First-principles data

According to PBE0-D3(BJ)//ωB97X-D3(BJ), the complex between the products ZrF3I and HF of the gas-phase ZrF4 + HI protolysis (spin multiplicity 1) (remark: not checked against measurements) has an enthalpy relative to the separated reactants at 298 K of -1.4 kJ mol⁻¹.

At the PW6B95-D3(BJ)//ωB97X-D3(BJ) level, the reactant complex of the gas-phase reaction RuCp2 + Si(OH)3(Si(OH)3) → Ru(Si(OH)3)Cp + Si(OH)3(cyclo[CHCHCHCHCH]) (singlet; second reactant: a molecular model of an oxygen vacancy, which is an Si-Si bond; surface modeled: silica) (remark: not checked against measurements) shows an enthalpy relative to the separated reactants at 298 K of -43.8 kJ mol⁻¹.